DFT results

wurtzite gallium nitride (space group #186), carriers: electrons
functional: a thermal average over PBEsol's bands (fitted to HSE06's)
electrons' conductivity mass on HSE06's bands: 0.211 mₑ